Calculated properties

Q: What does LAK on r2SCAN geometries give for SiGe (F-43m) with B on 6.25% of the Si sites (1.5×10²¹ cm⁻³) (ordered alloy, periodic array of neutral dopants, at the undoped r2SCAN lattice, no spin-orbit coupling) (remark: the same calculation in HSE06 missed its lab check)?
A: The calculated ΔEg (undoped host, same hole density, jellium background) is 0.030 eV, the hole optical effective mass (undoped host, same hole concentration, jellium background) is 0.365 m_e and the unscreened plasma energy of the undoped host at the same hole concentration with a jellium background is 2.35 eV.

Q: What does LAK on r2SCAN+rVV10 geometries give for 2H-MoSe2 (P63/mmc) with As on 6.25% of the Se sites (2.0×10²¹ cm⁻³) (bulk layered crystal, periodic array of neutral dopants, at the undoped r2SCAN+rVV10 lattice, no spin-orbit coupling) (remark: the same calculation in HSE06 missed its lab check)?
A: The calculated ΔEg (undoped host, same hole density, jellium background) is 0.002 eV.

Task: estimate the TASK on r2SCAN geometries result for SiGe (F-43m) with Al replacing 3.12% of the Ge atoms (7.3×10²⁰ cm⁻³) (ordered alloy, periodically repeated neutral dopants, lattice constants fixed at the undoped r2SCAN values, no SOC) (remark: the same calculation in HSE06 missed its lab check).
Answer: calculated ΔEg (undoped host, same hole density, jellium background) 0.018 eV, hole optical effective mass (undoped host, same hole concentration, jellium background) 0.294 m_e and unscreened plasma energy of the undoped host at the same hole concentration with a jellium background 1.85 eV

Q: What does HSE06 on r2SCAN geometries give for hexagonal GaN (P63mc) in which O substitutes for 2.08% of the N (dopant concentration 9.2×10²⁰ cm⁻³) (neutral dopants in a periodic supercell, undoped r2SCAN lattice parameters, without SOC) (remark: this method missed its lab check)?
A: The calculated carrier-induced bandgap shift at matched electron density (undoped host, uniform neutralising background) is -0.102 eV, the increase in the optical gap ΔEg,opt (undoped host, equal electron density in jellium) is 1.250 eV, the optical mass of the pristine host at the same free-electron density with compensating jellium is 0.399 m_e and the unscreened free-carrier plasma energy of the undoped crystal with as many electrons and a uniform neutralising background is 1.78 eV.

Q: What does TASK on r2SCAN geometries give for GaAs (F-43m) with Be replacing 3.12% of the Ga atoms (6.9×10²⁰ cm⁻³) (neutral dopants in a periodic supercell, undoped r2SCAN lattice parameters, without SOC) (remark: the same calculation in HSE06 missed its lab check)?
A: The calculated ΔEg (undoped host, same hole density, jellium background) is 0.009 eV, the optical bandgap increase of the undoped host with as many holes in a homogeneous neutralizing background is 0.429 eV, the hole optical effective mass (undoped host, same hole concentration, jellium background) is 0.402 m_e and the unscreened plasma energy of the undoped host at the same hole concentration with a jellium background is 1.54 eV.

Q: What does r2SCAN meta-GGA give for Si:Tl (Fd-3m, [Tl] = 7.7×10²⁰ cm⁻³, 1.56% of Si sites) (neutral dopants in a periodic supercell, undoped r2SCAN lattice parameters, without SOC) (remark: the same calculation in HSE06 missed its lab check)?
A: The calculated ΔEg (undoped host, same hole density, jellium background) is 0.016 eV, the hole optical effective mass (undoped host, same hole concentration, jellium background) is 0.366 m_e and the unscreened plasma energy of the undoped host at the same hole concentration with a jellium background is 1.71 eV.

Task: estimate the r2SCAN meta-GGA result for Ge:P (Fd-3m, [P] = 8.1×10²⁰ cm⁻³, 1.85% of Ge sites) (periodic arrangement of neutral dopant atoms, undoped bulk r2SCAN cell dimensions, without spin-orbit coupling, E_CBM evaluated at L) (remark: the same calculation in HSE06 missed its lab check; the band edge that is followed isn't the host's outermost in this method).
Answer: calculated carrier-induced bandgap shift at matched electron density (undoped host, uniform neutralising background) -0.008 eV

Task: estimate the TASK on r2SCAN geometries result for Si:Sb (Fd-3m, [Sb] = 2.3×10²⁰ cm⁻³, 0.463% of Si sites) (neutral dopants in a periodic supercell, undoped r2SCAN lattice parameters, without SOC) (remark: the same calculation in HSE06 missed its lab check).
Answer: calculated carrier-induced bandgap shift at matched electron density (undoped host, uniform neutralising background) -0.005 eV, optical mass of the pristine host at the same free-electron density with compensating jellium 0.294 m_e and unscreened free-carrier plasma energy of the undoped crystal with as many electrons and a uniform neutralising background 1.04 eV

Task: estimate the TASK on r2SCAN geometries result for GaAs (F-43m) with Cd on 3.7% of the Ga sites (8.1×10²⁰ cm⁻³) (periodic array of neutral dopants, at the undoped r2SCAN lattice, no spin-orbit coupling) (remark: the same calculation in HSE06 missed its lab check).
Answer: calculated ΔEg (undoped host, same hole density, jellium background) 0.009 eV, optical bandgap increase of the undoped host with as many holes in a homogeneous neutralizing background 0.473 eV, hole optical effective mass (undoped host, same hole concentration, jellium background) 0.406 m_e and unscreened plasma energy of the undoped host at the same hole concentration with a jellium background 1.66 eV

Task: estimate the r2SCAN meta-GGA result for heavily antimony-doped 4H-SiC (P6_3mc) with 1.56% silicon-site substitution (7.6×10²⁰ cm⁻³) (neutral dopants periodically arranged on hexagonal sites (4 C neighbors, symmetry 3m), undoped lattice constants from r2SCAN, SOC omitted) (remark: the same calculation in HSE06 missed its lab check; another form is close in energy, and other methods may prefer it).
Answer: calculated carrier-induced bandgap shift at matched electron density (undoped host, uniform neutralising background) -0.006 eV, optical mass of the pristine host at the same free-electron density with compensating jellium 0.420 m_e and unscreened free-carrier plasma energy of the undoped crystal with as many electrons and a uniform neutralising background 1.58 eV

Q: What does HSE06 on r2SCAN geometries give for β-Ga₂O₃ (space group C2/m) doped with 9.5×10²⁰ cm⁻³ Cl substituting for 1.67% of the O (periodic array of neutral dopants, site beside 3 Ga (1 of them tetrahedral), at the undoped r2SCAN lattice, no spin-orbit coupling) (remark: this method missed its lab check)?
A: The calculated carrier-induced bandgap shift at matched electron density (undoped host, uniform neutralising background) is -0.108 eV, the increase in the optical gap ΔEg,opt (undoped host, equal electron density in jellium) is 0.978 eV, the optical mass of the pristine host at the same free-electron density with compensating jellium is 0.404 m_e and the unscreened free-carrier plasma energy of the undoped crystal with as many electrons and a uniform neutralising background is 1.80 eV.

Q: What does LAK on r2SCAN geometries give for a 3C-SiC crystal (F-43m) with 3.0×10²¹ arsenic atoms per cubic centimeter incorporated on 6.25% of its silicon sites (neutral dopants in a periodic supercell, undoped r2SCAN lattice parameters, without SOC) (remark: the same calculation in HSE06 missed its lab check)?
A: The calculated carrier-induced bandgap shift at matched electron density (undoped host, uniform neutralising background) is -0.103 eV, the optical mass of the pristine host at the same free-electron density with compensating jellium is 0.414 m_e and the unscreened free-carrier plasma energy of the undoped crystal with as many electrons and a uniform neutralising background is 3.17 eV.

Q: What does r2SCAN meta-GGA give for InP (F-43m) with 6.25% of the P atoms replaced by Se (1.2×10²¹ cm⁻³) (ordered neutral dopants, r2SCAN+rVV10 lattice parameters of the pristine host, spin-orbit coupling neglected) (remark: the same calculation in HSE06 missed its lab check)?
A: The calculated carrier-induced bandgap shift at matched electron density (undoped host, uniform neutralising background) is -0.018 eV.

Q: What does LAK on r2SCAN geometries give for InP (F-43m) with Si on 6.25% of the In sites (1.2×10²¹ cm⁻³) (periodic array of neutral dopants, at the undoped r2SCAN+rVV10 lattice, no spin-orbit coupling) (remark: the same calculation in HSE06 missed its lab check)?
A: The calculated carrier-induced bandgap shift at matched electron density (undoped host, uniform neutralising background) is -0.007 eV.

Task: estimate the TASK on r2SCAN+rVV10 geometries result for N-doped 2H-WS₂ (P63/mmc) with 1.56% of S sites substituted (5.7×10²⁰ cm⁻³) (bulk layered material, ordered neutral dopants, lattice constants fixed at pristine r2SCAN+rVV10 values, SOC neglected) (remark: the same calculation in HSE06 missed its lab check).
Answer: calculated ΔEg (undoped host, same hole density, jellium background) 0.004 eV, hole optical effective mass (undoped host, same hole concentration, jellium background) 0.740 m_e and unscreened plasma energy of the undoped host at the same hole concentration with a jellium background 1.03 eV

Q: What does TASK on r2SCAN+rVV10 geometries give for 2H-phase WSe₂ (P63/mmc) with 6.25% substitution of P for Se (dopant density 2.0×10²¹ cm⁻³) (bulk layered material, ordered neutral dopants, lattice constants fixed at pristine r2SCAN+rVV10 values, SOC neglected) (remark: the same calculation in HSE06 missed its lab check)?
A: The calculated ΔEg (undoped host, same hole density, jellium background) is 0.008 eV.

Q: What does HSE06 on r2SCAN geometries give for SiGe (F-43m) with Ga replacing 3.12% of the Ge atoms (7.3×10²⁰ cm⁻³) (ordered alloy, periodically repeated neutral dopants, lattice constants fixed at the undoped r2SCAN values, no SOC) (remark: this method missed its lab check)?
A: The calculated ΔEg (undoped host, same hole density, jellium background) is -0.006 eV, the hole optical effective mass (undoped host, same hole concentration, jellium background) is 0.321 m_e and the unscreened plasma energy of the undoped host at the same hole concentration with a jellium background is 1.77 eV.

Task: estimate the r2SCAN meta-GGA result for a 3C-SiC crystal (F-43m) with 3.0×10²¹ phosphorus atoms per cubic centimeter incorporated on 6.25% of its silicon sites (neutral dopants in a periodic supercell, undoped r2SCAN lattice parameters, without SOC) (remark: the same calculation in HSE06 missed its lab check).
Answer: calculated carrier-induced bandgap shift at matched electron density (undoped host, uniform neutralising background) -0.027 eV, optical mass of the pristine host at the same free-electron density with compensating jellium 0.411 m_e and unscreened free-carrier plasma energy of the undoped crystal with as many electrons and a uniform neutralising background 3.18 eV

Task: estimate the TASK on r2SCAN geometries result for heavily doped InGaZnO₄ (R3m) in which 3.1×10²¹ yttrium atoms per cm³ replace 25% of the zinc atoms (Ga/Zn layer-ordered crystal, periodic neutral dopants, pristine r2SCAN cell, no SOC) (remark: the same calculation in HSE06 missed its lab check).
Answer: calculated carrier-induced bandgap shift at matched electron density (undoped host, uniform neutralising background) -0.074 eV, increase in the optical gap ΔEg,opt (undoped host, equal electron density in jellium) 1.866 eV, optical mass of the pristine host at the same free-electron density with compensating jellium 0.649 m_e and unscreened free-carrier plasma energy of the undoped crystal with as many electrons and a uniform neutralising background 2.55 eV

Task: estimate the r2SCAN meta-GGA result for R3m InGaZnO₄ with Sn substituted for 6.25% of the Ga atoms (7.7×10²⁰ cm⁻³) (Ga/Zn layer-ordered crystal, periodic neutral dopants, pristine r2SCAN cell, no SOC) (remark: the same calculation in HSE06 missed its lab check).
Answer: calculated carrier-induced bandgap shift at matched electron density (undoped host, uniform neutralising background) -0.001 eV, increase in the optical gap ΔEg,opt (undoped host, equal electron density in jellium) 1.007 eV, optical mass of the pristine host at the same free-electron density with compensating jellium 0.390 m_e and unscreened free-carrier plasma energy of the undoped crystal with as many electrons and a uniform neutralising background 1.65 eV

Task: estimate the HSE06 on r2SCAN geometries result for beta-Ga₂O₃ (C2/m) containing 1.6×10²¹ tin atoms per cubic centimeter in place of 4.17% of its gallium atoms (ordered array of neutral impurities, 6 nearest-neighbor O, pure host's r2SCAN lattice, local symmetry Cs, spin-orbit coupling neglected) (remark: this method missed its lab check).
Answer: calculated carrier-induced bandgap shift at matched electron density (undoped host, uniform neutralising background) -0.168 eV, increase in the optical gap ΔEg,opt (undoped host, equal electron density in jellium) 1.290 eV, optical mass of the pristine host at the same free-electron density with compensating jellium 0.450 m_e and unscreened free-carrier plasma energy of the undoped crystal with as many electrons and a uniform neutralising background 2.20 eV

Q: What does TASK on r2SCAN geometries give for InAs (F-43m) with Cd on 6.25% of the In sites (1.1×10²¹ cm⁻³) (periodic array of neutral dopants, at the undoped r2SCAN+rVV10 lattice, no spin-orbit coupling) (remark: the same calculation in HSE06 missed its lab check)?
A: The calculated ΔEg (undoped host, same hole density, jellium background) is 0.024 eV, the optical bandgap increase of the undoped host with as many holes in a homogeneous neutralizing background is 0.595 eV, the hole optical effective mass (undoped host, same hole concentration, jellium background) is 0.490 m_e and the unscreened plasma energy of the undoped host at the same hole concentration with a jellium background is 1.77 eV.

Task: estimate the r2SCAN meta-GGA result for Te-substituted 3C-SiC (F-43m, 0.926% of the Si sublattice, dopant concentration 4.5×10²⁰ cm⁻³) (neutral dopants in a periodic supercell, undoped r2SCAN lattice parameters, without SOC) (remark: the same calculation in HSE06 missed its lab check).
Answer: calculated carrier-induced bandgap shift at matched electron density (undoped host, uniform neutralising background) -0.008 eV, optical mass of the pristine host at the same free-electron density with compensating jellium 0.349 m_e and unscreened free-carrier plasma energy of the undoped crystal with as many electrons and a uniform neutralising background 1.88 eV

Task: estimate the r2SCAN meta-GGA result for Si3Ge (P-4m2) with B on 1.56% of the Ge sites (1.9×10²⁰ cm⁻³) (ordered alloy, periodic array of neutral dopants, at the undoped r2SCAN lattice, no spin-orbit coupling) (remark: the same calculation in HSE06 missed its lab check).
Answer: calculated ΔEg (undoped host, same hole density, jellium background) 0.004 eV, hole optical effective mass (undoped host, same hole concentration, jellium background) 0.315 m_e and unscreened plasma energy of the undoped host at the same hole concentration with a jellium background 0.908 eV